Calculated properties

HSE06 on r2SCAN geometries gives an O atom (bonded to 3 In; 3.39 Å from the defect) at an O vacancy holding two H (charge +2; as one H on metal and a hydroxyl; the missing O was bonded to 4 In; nearest metals In at 1.9 Å, In at 2.4 Å, In at 2.5 Å, In at 2.9 Å and Zn at 3.5 Å) in amorphous In-Zn oxide (In:Zn = 2:1) (remark: such values missed their lab check; a learned potential made the glass) a ¹⁷O C_Q of 5.81 MHz.

LAK on r2SCAN geometries predicts that an O atom (bonded to 3 In and 1 Zn; 3.43 Å from the defect) at interstitial H (charge -1; as a hydroxyl; nearest metals Ga at 2.3 Å, In at 2.5 Å, Ga at 2.5 Å, In at 2.6 Å and In at 2.9 Å) in amorphous In-Ga-Zn-O (In:Ga:Zn = 3:2:1) (remark: such values missed their lab check; a learned potential made the glass; metals trap two of the electrons, and in HSE06 such forms are almost never as stable as charge +1; includes a lasting rearrangement of the glass) has a ¹⁷O C_Q of 2.67 MHz.

r2SCAN with semicore states predicts that an O atom (bonded to 2 In and 1 Ga at 1.85 to 2.19 Å) in amorphous In-Ga-Zn-O (In:Ga:Zn = 3:1:1) (pristine, quenched model 5) (remark: such values missed their lab check; a learned potential made the glass) has a ¹⁷O C_Q of 5.27 MHz.

HSE06 on r2SCAN geometries predicts that an O atom (bonded to 2 In and 2 Zn; 3.72 Å from the defect) at an O vacancy with one H 4.1 Å away (charge -1; as H on metal; the missing O was bonded to 2 In and 2 Zn; the metals nearest to the vacant site are Zn at 1.6 Å, In at 1.8 Å, In at 2.5 Å, In at 3.1 Å and Zn at 3.3 Å) in amorphous In-Zn-O with In:Zn = 1:1 (remark: such values missed their lab check; a learned potential made the glass; metals trap two of the electrons, and in HSE06 such forms are almost never as stable as charge +1) has a ¹⁷O C_Q of 3.04 MHz.

LAK on r2SCAN geometries gives an O atom (bonded to 1 In and 2 Ga; 2.91 Å from the defect) at an O vacancy holding one H (charge +1; as H on metal; the missing O was bonded to 2 In and 2 Ga; nearest metals Ga at 1.6 Å, In at 2.2 Å, In at 2.3 Å, Ga at 2.6 Å and Ga at 3.6 Å) in amorphous In-Ga-O with In:Ga = 1:1 (remark: such values missed their lab check; a learned potential made the glass) a ¹⁷O C_Q of 5.66 MHz.

r2SCAN with semicore states gives an O atom (bonded to 2 In and 2 Ga at 1.94 to 2.31 Å) in amorphous In-Ga-Zn-O (In:Ga:Zn = 1:4:1) (pristine, quenched model 7) (remark: such values missed their lab check; a learned potential made the glass) a ¹⁷O C_Q of 1.36 MHz.

LAK on r2SCAN geometries predicts that an O atom (bonded to 2 Ga and 2 Zn at 1.88 to 2.14 Å) in amorphous Ga-Zn-O with Ga:Zn = 2:1 (pristine, quenched model 6) (remark: such values missed their lab check; a learned potential made the glass) has a ¹⁷O C_Q of -3.80 MHz.

DFT (r2SCAN) predicts that an O atom (bonded to 1 In and 3 Zn; 3.24 Å from the defect) at an O vacancy holding one H (charge +1; as H on metal; the missing O was bonded to 4 Zn; nearest metals Zn at 1.9 Å, Zn at 1.9 Å, Zn at 2.4 Å, Zn at 3.1 Å and Zn at 3.2 Å) in amorphous In-Zn-O with In:Zn = 1:2 (remark: such values missed their lab check; a learned potential made the glass) has a ¹⁷O C_Q of 3.26 MHz and an EFG asymmetry parameter η of 0.85.

LAK on r2SCAN geometries predicts that an O atom (bonded to 2 Ga and 1 Zn; 3.46 Å from the defect) at an O vacancy (charge +2; the missing O was bonded to 2 Ga and 1 Zn; nearest metals Ga at 1.7 Å, Ga at 2.0 Å, Zn at 2.3 Å, Ga at 2.6 Å and Ga at 2.7 Å) in amorphous Ga-Zn oxide (Ga:Zn = 1:1) (remark: such values missed their lab check; a learned potential made the glass) has a ¹⁷O C_Q of -3.40 MHz.

LAK on r2SCAN geometries gives an O atom (bonded to 1 In and 2 Ga; 3.16 Å from the defect) at an O vacancy (charge +2; the missing O was bonded to 1 In and 2 Ga; nearest metals Ga at 2.4 Å, In at 2.5 Å, Ga at 2.5 Å, In at 3.1 Å and Ga at 3.6 Å) in amorphous In-Ga oxide (In:Ga = 1:2) (remark: such values missed their lab check; a learned potential made the glass; includes a lasting rearrangement of the glass) a ¹⁷O C_Q of 5.59 MHz.

LAK on r2SCAN geometries predicts that an O atom (bonded to 3 In; 2.82 Å from the defect) at interstitial H (charge -1; as H on metal; nearest metals In at 1.8 Å, In at 2.1 Å, In at 2.8 Å, In at 2.9 Å and In at 3.5 Å) in amorphous In-Ga-O with In:Ga = 3:1 (remark: such values missed their lab check; a learned potential made the glass; usually not the lowest form at this charge) has a ¹⁷O C_Q of 2.87 MHz.

HSE06 on r2SCAN geometries gives an O atom (bonded to 2 In and 2 Ga; to 1 In and 2 Ga without the defect; 3.20 Å from the defect) at an O vacancy (charge 0; the missing O was bonded to 2 In and 2 Ga; nearest metals In at 1.8 Å, Ga at 1.8 Å, In at 2.1 Å, Ga at 2.3 Å and Ga at 3.7 Å) in amorphous In-Ga-O with In:Ga = 2:1 (remark: such values missed their lab check; a learned potential made the glass) a ¹⁷O C_Q of 2.24 MHz.

DFT (r2SCAN) predicts that an O atom (bonded to 1 Ga and 3 Zn; 3.87 Å from the defect) at an O vacancy (charge 0; the missing O was bonded to 1 Ga and 3 Zn; nearest metals Ga at 1.5 Å, Zn at 1.6 Å, Zn at 2.7 Å, Zn at 2.8 Å and Zn at 3.1 Å) in amorphous Ga-Zn-O with Ga:Zn = 1:5 (remark: such values missed their lab check; a learned potential made the glass) has a ¹⁷O C_Q of 2.82 MHz and an EFG asymmetry parameter η of 0.88.

LAK on r2SCAN geometries predicts that an O atom (bonded to 3 In; 3.35 Å from the defect) at interstitial H (charge -1; as H on metal; nearest metals In at 1.8 Å, In at 2.0 Å, In at 3.1 Å, In at 3.2 Å and In at 3.2 Å) in In2O3 (amorphous) (remark: such values missed their lab check; a learned potential made the glass; usually not the lowest form at this charge) has a ¹⁷O C_Q of 5.35 MHz.

DFT (r2SCAN) predicts that an O atom (bonded to 2 In and 2 Zn; 3.39 Å from the defect) at an O vacancy with one H 3.1 Å away (charge -1; as H on metal; the missing O was bonded to 1 In, 2 Ga and 1 Zn; the metals nearest to the vacant site are Zn at 1.6 Å, In at 2.0 Å, Ga at 2.3 Å, In at 3.2 Å and Ga at 3.4 Å) in amorphous InGaZnO4 of low density (5.24 g/cm³) (remark: such values missed their lab check; a learned potential made the glass; it may ionize in a larger cell; metals trap two of the electrons, and in HSE06 such forms are almost never as stable as charge +1) has a ¹⁷O C_Q of 3.84 MHz and an EFG asymmetry parameter η of 0.62.

LAK on r2SCAN geometries predicts that an O atom (bonded to 2 Ga and 1 Zn; 2.28 Å from the defect) at interstitial H (charge +1; as a hydroxyl; nearest metals Ga at 2.4 Å, Ga at 2.4 Å, Ga at 2.8 Å, Ga at 3.0 Å and Ga at 3.1 Å) in amorphous Ga-Zn-O with Ga:Zn = 5:1 (remark: such values missed their lab check; a learned potential made the glass) has a ¹⁷O C_Q of 4.95 MHz.